First-principles data

At the r2SCAN level, SrTi2O5 (Pmmn) shows a lattice thermal conductivity along the a axis at room temperature from the Boltzmann transport equation with r2SCAN of 10.96 W/mK, a lattice thermal cond. κ_latt ∥ b (T = 300 K, r2SCAN, Boltzmann eq.) of 6.08 W/mK, a c-axis lattice thermal conductivity at room temperature from the Boltzmann transport equation with r2SCAN of 4.58 W/mK, a thermal-conductivity-weighted median phonon mean free path at room temperature from r2SCAN BTE calculations of 21.7 nm, a r2SCAN-BTE orientationally averaged lattice thermal conductivity at room temperature in the isotopically pure limit of 7.25 W/mK and a τ_4ph⁻¹/τ_tot⁻¹ for heat-carrying modes (r2SCAN-BTE, T = 300 K) of 4.9 %. At the r2SCAN+rVV10 level, RbBiO2 (C2/c) shows a lattice thermal conductivity along the a axis at room temperature from the Boltzmann transport equation with r2SCAN of 2.56 W/mK, a lattice thermal cond. κ_latt ∥ b (T = 300 K, r2SCAN, Boltzmann eq.) of 1.33 W/mK, a c-axis lattice thermal conductivity at room temperature from the Boltzmann transport equation with r2SCAN of 3.77 W/mK, a thermal-conductivity-weighted median phonon mean free path at room temperature from r2SCAN BTE calculations of 38.8 nm, a r2SCAN-BTE orientationally averaged lattice thermal conductivity at room temperature in the isotopically pure limit of 2.49 W/mK and a τ_4ph⁻¹/τ_tot⁻¹ for heat-carrying modes (r2SCAN-BTE, T = 300 K) of 8.0 %. At the r2SCAN+rVV10 level, stannic sulfate (Sn(SO₄)₂) (C2/c) shows a lattice thermal conductivity along the a axis at room temperature from the Boltzmann transport equation with r2SCAN of 1.59 W/mK, a lattice thermal cond. κ_latt ∥ b (T = 300 K, r2SCAN, Boltzmann eq.) of 0.94 W/mK, a c-axis lattice thermal conductivity at room temperature from the Boltzmann transport equation with r2SCAN of 2.69 W/mK, a thermal-conductivity-weighted median phonon mean free path at room temperature from r2SCAN BTE calculations of 12.9 nm, a r2SCAN-BTE orientationally averaged lattice thermal conductivity at room temperature in the isotopically pure limit of 1.48 W/mK and a τ_4ph⁻¹/τ_tot⁻¹ for heat-carrying modes (r2SCAN-BTE, T = 300 K) of 23.7 %. At the r2SCAN level, Ga₁₁O₁₅N (P1) shows a lattice thermal conductivity along the a axis at room temperature from the Boltzmann transport equation with r2SCAN of 13.88 W/mK, a lattice thermal cond. κ_latt ∥ b (T = 300 K, r2SCAN, Boltzmann eq.) of 12.77 W/mK, a c-axis lattice thermal conductivity at room temperature from the Boltzmann transport equation with r2SCAN of 12.26 W/mK, a thermal-conductivity-weighted median phonon mean free path at room temperature from r2SCAN BTE calculations of 170.4 nm, a r2SCAN-BTE orientationally averaged lattice thermal conductivity at room temperature in the isotopically pure limit of 13.02 W/mK and a τ_4ph⁻¹/τ_tot⁻¹ for heat-carrying modes (r2SCAN-BTE, T = 300 K) of 4.0 %. According to r2SCAN+rVV10, ilmenite-type potassium metaantimonate has a lattice thermal conductivity along the a axis at room temperature from the Boltzmann transport equation with r2SCAN of 8.55 W/mK, a lattice thermal cond. κ_latt ∥ b (T = 300 K, r2SCAN, Boltzmann eq.) of 8.55 W/mK, a c-axis lattice thermal conductivity at room temperature from the Boltzmann transport equation with r2SCAN of 3.10 W/mK, a thermal-conductivity-weighted median phonon mean free path at room temperature from r2SCAN BTE calculations of 38.6 nm, a r2SCAN-BTE orientationally averaged lattice thermal conductivity at room temperature in the isotopically pure limit of 6.76 W/mK and a τ_4ph⁻¹/τ_tot⁻¹ for heat-carrying modes (r2SCAN-BTE, T = 300 K) of 5.1 %. According to r2SCAN+rVV10, ordered Mg₀.₅Cd₀.₅S (Pmn2₁) has a lattice thermal conductivity along the a axis at room temperature from the Boltzmann transport equation with r2SCAN of 9.76 W/mK, a lattice thermal cond. κ_latt ∥ b (T = 300 K, r2SCAN, Boltzmann eq.) of 6.41 W/mK, a c-axis lattice thermal conductivity at room temperature from the Boltzmann transport equation with r2SCAN of 7.44 W/mK, a thermal-conductivity-weighted median phonon mean free path at room temperature from r2SCAN BTE calculations of 127.4 nm, a r2SCAN-BTE orientationally averaged lattice thermal conductivity at room temperature in the isotopically pure limit of 8.07 W/mK and a τ_4ph⁻¹/τ_tot⁻¹ for heat-carrying modes (r2SCAN-BTE, T = 300 K) of 16.0 %. According to r2SCAN, germanium-III has a lattice thermal conductivity along the a axis at room temperature from the Boltzmann transport equation with r2SCAN of 19.35 W/mK, a lattice thermal cond. κ_latt ∥ b (T = 300 K, r2SCAN, Boltzmann eq.) of 19.35 W/mK, a c-axis lattice thermal conductivity at room temperature from the Boltzmann transport equation with r2SCAN of 13.89 W/mK, a thermal-conductivity-weighted median phonon mean free path at room temperature from r2SCAN BTE calculations of 368.3 nm, a r2SCAN-BTE orientationally averaged lattice thermal conductivity at room temperature in the isotopically pure limit of 18.18 W/mK and a τ_4ph⁻¹/τ_tot⁻¹ for heat-carrying modes (r2SCAN-BTE, T = 300 K) of 5.8 %. As measured, Ge (diamond, Fd-3m) has a thermal conductivity of 0.59 W/(cm K), or 59 W/(m K) (298 K) and a thermal conductivity of 59.9 W/(m K) (300 K). According to r2SCAN, TaInSr₂O₆ (P2₁/c) has a lattice thermal conductivity along the a axis at room temperature from the Boltzmann transport equation with r2SCAN of 4.03 W/mK, a lattice thermal cond. κ_latt ∥ b (T = 300 K, r2SCAN, Boltzmann eq.) of 3.96 W/mK, a c-axis lattice thermal conductivity at room temperature from the Boltzmann transport equation with r2SCAN of 4.16 W/mK, a thermal-conductivity-weighted median phonon mean free path at room temperature from r2SCAN BTE calculations of 26.7 nm, a r2SCAN-BTE orientationally averaged lattice thermal conductivity at room temperature in the isotopically pure limit of 4.07 W/mK and a τ_4ph⁻¹/τ_tot⁻¹ for heat-carrying modes (r2SCAN-BTE, T = 300 K) of 9.0 %.